PBEsol on rescaled r2SCAN geometries run on added nitrogen atom in amorphous Ti42Si8N50, mean over cells, without zero-point energy (remark: not checked against measurements; exchange with the host's own atoms wasn't searched, and may be easier; for H in metallic glasses such barriers are mostly above the measured ones; a learned potential made the glass) finished: per-atom activation energy of the permeation coefficient with N2 gas as the reference state = 0.88 eV
RPBE on rescaled r2SCAN geometries run on added oxygen atom in amorphous TaC, in one cell, at the highest saddle of the easiest endless path, with nearby atoms Ta 1.89, Ta 2.03, C 2.30 Å away, without zero-point energy (remark: not checked against measurements; for H in metallic glasses such barriers are mostly above the measured ones; a learned potential made the glass) finished: per-atom permeation barrier with respect to gaseous triplet O2 = -0.14 eV
PBEsol on rescaled r2SCAN geometries run on added hydrogen atom in amorphous TaN, in one cell, at the highest saddle of the easiest endless path, with nearby atoms Ta 1.73, Ta 1.80, N 1.88 Å away, without zero-point energy (remark: not checked against measurements; for H in metallic glasses such barriers are mostly above the measured ones; a learned potential made the glass) finished: per-atom activation energy of the permeation coefficient with H2 gas as the reference state = 0.76 eV, E_a for diffusion = 1.19 eV
PBEsol on rescaled r2SCAN geometries run on added hydrogen atom in amorphous Cu50Zr50, in one cell, at the highest saddle of the easiest endless path, with nearby atoms Zr 1.91, Zr 1.92, Zr 1.92 Å away, without zero-point energy (remark: the same calculation in r2SCAN missed its lab check on diffusion barriers; for H in metallic glasses such barriers are mostly above the measured ones; a learned potential made the glass) finished: per-atom activation energy of the permeation coefficient with H2 gas as the reference state = -0.42 eV, E_a for diffusion = 0.64 eV
r2SCAN run on added hydrogen atom in amorphous W2N, in one cell, at the highest saddle of the easiest endless path, with nearby atoms W 1.88, W 1.91, W 2.01, W 2.36 Å away, without zero-point energy (remark: not checked against measurements; for H in metallic glasses such barriers are mostly above the measured ones; a learned potential made the glass) finished: per-atom activation energy of the permeation coefficient with H2 gas as the reference state = 0.63 eV
PBEsol on rescaled r2SCAN geometries run on an extra F atom in amorphous Ru50Ta50, in one cell, at the highest saddle of the easiest endless path, with nearby atoms Ta 2.08, Ta 2.08, Ta 2.17, Ta 2.57, Ta 2.63 Å away, without zero-point energy (remark: not checked against measurements; for H in metallic glasses such barriers are mostly above the measured ones; a learned potential made the glass) finished: per-atom activation energy of the permeation coefficient with F2 gas as the reference state = -0.20 eV, E_a for diffusion = 1.39 eV
r2SCAN run on added hydrogen atom in amorphous Ni50Zr50, in one cell, at the highest saddle of the easiest endless path, with nearby atoms Ni 1.57, Zr 2.03, Zr 2.10 Å away, without zero-point energy (remark: this method missed its lab check on diffusion barriers; for H in metallic glasses such barriers are mostly above the measured ones; a learned potential made the glass) finished: per-atom activation energy of the permeation coefficient with H2 gas as the reference state = -0.14 eV, E_a for diffusion = 0.69 eV
RPBE on rescaled r2SCAN geometries run on added oxygen atom in amorphous Ta2N, in one cell, at the highest saddle of the easiest endless path, with nearby atoms Ta 1.98, Ta 1.99, Ta 2.20 Å away, without zero-point energy (remark: not checked against measurements; for H in metallic glasses such barriers are mostly above the measured ones; a learned potential made the glass) finished: per-atom permeation barrier with respect to gaseous triplet O2 = -1.82 eV